formula; symmetry; system; theory; remark; result
In2 Mg1 S2 Se2; C2; -; PET-OMat-S (machine-learned potential); without LO-TO splitting; ω_max(Γ) 311 cm⁻¹
ordered WSe1.25Te0.75; P3m1; -; PBE+D3(BJ); -; mean atomic volume 21.3 Å^3/atom
CoAl intermetallic; P2_13; +1% axial strain in the [001] direction; EAM (force field); -; "E(ε) − E(0) -0.305 meV per atom; longitudinal stress in uniaxial tension (+) or compression (−) -1.032 GPa"
Hf2TiC3; P2/m; -2.4% biaxial strain in the (001) plane; PBEsol; -; "DOS within ~0.4 eV of E_F 0.147 states/eV per atom; average of the two in-plane principal stresses (tension taken as positive) -14.18 GPa"